At the PET-OMat-S (machine-learned potential) level, monoclinic SnGeSeTe (Cm, No. 8) (remark: doubtful: the cell is unstable against strain in DFT) shows a bulk modulus B of 29 GPa.